## MgCdSe$_2$ (space group P$\bar{4}$m2)
PET-MAD-S 1.6 (machine-learned potential) results
isotropic average of the lattice thermal conductivity tensor at 300 K: 8.609 W/mK
lattice contribution to the thermal conductivity normal to the c axis at 300 K: 9.418 W/mK
κ$_L$ along the c axis at 300 K: 6.992 W/mK
κ$_l$,avg (300 K, no isotope scattering): 8.991 W/mK

## CsRbLa$_2$O$_4$ (space group P$\bar{6}$m2), (0001) plane strained biaxially by -1.5%
revM11 results
calculated E$_g$ (direct): 9.739 eV

## SrCaIr$_2$Fe$_2$Ge$_4$ (space group C222)
hybrid DFT (HSE06) results
E$_f$: -0.49 eV atom⁻¹

## CdZnAl$_4$O$_8$ (space group R3m)
Hartree-Fock results
shear modulus (VRH average): 82.92 GPa
modulus of elasticity (Hill average): 220.0 GPa
elastic stiffness c11: 350.0 GPa
elastic stiffness c12: 145.7 GPa
elastic stiffness c13: 131.2 GPa
elastic stiffness c33: 388.3 GPa

## Y3Zn2CdIn6 (space group C2/m)
PET-OMAD-S (machine-learned potential) results
lowest zone-center optical phonon frequency (negative if imaginary): 27.81 cm^-1

## Ca$_2$AgO$_6$I (space group R3), +3% axial strain in the [1$\bar{1}$00] direction
DFT-PBEsol results
calculated E$_g$ (direct): 1.370 eV

## Ti$_5$MoCo$_4$ (space group P4/mmm), (110)-plane biaxial strain: +1.5%, cell clamped out of plane
DFT-PBEsol results
lowest zone-center optical phonon frequency (negative if imaginary): 57.69 cm^-1

## MgAg$_2$Zn (space group P4/mmm)
DFT-PBEsol results
remark: doubtful
Fermi velocity averaged over the Fermi surface: 12.97 10⁵ m/s

## Cd$_2$Mg$_2$S$_3$Se (space group R3m)
DD-r2SCANH results
calculated E$_g$ (direct): 3.492 eV

## Sr2RuH6 (space group Fm-3m)
DFT (LDA) results
remark: doubtful
directional harmonic mean hole mass ⟨1/m$_h$*⟩⁻¹: 5.451 m_0

## GeSn$_2$S$_6$ (space group R$\bar{3}$)
rVV10 results
average electron effective mass: 0.39 m_0

## VCo$_2$Al (space group Fm$\bar{3}$m)
AM05 results
calculated bandgap: 0.00 eV